DFT results

We ran DFT (PBE) on a (001) slab of MnGaGe (P4/nmm, no. 129) (thickness t = 5.9 Å) (remark: doubtful) and found that its density of states within about 0.2 eV of the Fermi level is 0.412 states/eV per atom and its spin polarisation near the Fermi level is 20.34 %. We ran DFT (PBEsol) on a (100) slab of WMoN (I4̄m2, no. 119) (thickness t = 6.3 Å) and found that its density of states within about 0.2 eV of the Fermi level is 0.619 states/eV per atom. We ran revPBE on Sc₂Hf₂CuAg₃ (I4mm, no. 107) (remark: doubtful: it includes the strain energy of another functional's geometry) and found that its energy of mixing from ScHfCu2 and ScHfAg2 in the P4/mmm structure is 13.64 meV/atom. When a (101̄0) slab of Hf₂CN (P3̄m1, no. 164) (thickness t = 11.0 Å) is calculated with r2SCAN+SOC, the work function is 3.45 eV. When chalcopyrite silver gallium sulfide is calculated with PBE0@PBE, the calculated band gap is 2.75 eV. Experimentally, it has a band gap of 2.7 eV. When Ge₂SeTe (Cm, no. 8) is calculated with DFT (r2SCAN), the shortest distance between two atoms is 2.607 Å. We ran HSE06@PBE on a Ge_Si⁰ center (site 2 of 2) in Ge₃Si (P3m1, no. 156) (32-atom host supercell) and found that its calculated widest gap near the Fermi level is 0.755 eV and its calculated gap between filled and empty levels is 0.755 eV. We ran PET-OMat-S (machine-learned potential) on a (110) slab of Cu₂InAl₃ (Fmm2, no. 42) (thickness t = 8.7 Å) and found that its surface energy is 0.83 J/m². When Cu substituting for Ni in YNi2B2C (I4/mmm) (10% Cu) is calculated with DFT (PBEsol), the density of states within about 0.4 eV of the Fermi level is 0.416 states/eV per atom. When the (110) surface of AlN (F-43m) (4.6 Å film) is calculated with DFT (LDA), the calculated band gap is 1.61 eV. As measured, bulk AlN (zinc blende, F-43m) has a band gap of 5.34 eV (indirect). When a (100) slab of InGaAlSb₃ (Imm2, no. 44) (thickness t = 6.7 Å) is calculated with PET-MAD-S 1.6+D3(BJ) (machine-learned potential), the surface energy is 0.69 J/m². We ran HSE06@PBE on GeSn5N8 (Pm) and found that its calculated band gap is 1.42 eV. We ran PBE+D3+U on the (10-10) surface of wurtzite ZnO (P63mc) (5.6 Å film) (remark: doubtful: it includes the strain energy of another functional's geometry) and found that its surface energy is 1.14 J/m². We ran DFT (PBEsol) on MoB₄ (molybdenum tetraboride) (Immm, no. 71) and found that its volume is 8.4 Å³ per atom. We ran HSE06@PBE on a sheet of InGaSe2 (C2/m) (3 layers) and found that its ionization potential is 5.66 eV. When the (11-20) surface of CoAg (P-6m2) (5.3 Å film) is calculated with DFT (PBEsol), the net moment is 0.88 μB per atom. When Ge3Sn4Si (Cm) is calculated with PW91, the density of states within about 0.4 eV of the Fermi level is 0.114 states/eV per atom. When the (11-20) surface of Cr2SbTe (P-6m2) (4.0 Å film) is calculated with HSEsol, the calculated band gap is 0.00 eV. When an In_Si center (next to 2 Si, 3 Ti and 4 Zr) in ZrTiSi₂ (Pmc2₁, no. 26) (on 1 of 16 sublattice sites) is calculated with MACE-MPA-0 (machine-learned potential), the substitution energy is 2.21 eV. We ran DFT (PBEsol) on Sn substituting for Ga in calcite-type GaBO3 (R-3c) (1 in 8) and found that its net spin moment of the cell is 0.926 μB and its largest spin moment on one atom is 0.177 μB. We ran GFN1-xTB (tight binding) on Ge₅Si (P3m1, no. 156) and found that its calculated widest gap near the Fermi level is 0.234 eV and its calculated gap between filled and empty levels is 0.234 eV. We ran DFT (PBE) on SnGe (R3̄m, no. 166) and found that its lattice constant a is 4.392 Å and its lattice constant c is 21.52 Å. When a (010) slab of SnGeSi₄ (Imm2, no. 44) (6.0 Å thick hydrogen-passivated film) is calculated with DFT (PBEsol), the distance between the film's outermost nuclei other than H is 4.085 Å and the shortest distance between two atoms other than H is 2.339 Å. We ran DFT (PBE) on Li4ZrPbO6 (C2) and found that its mean electron mass is 0.66 electron masses.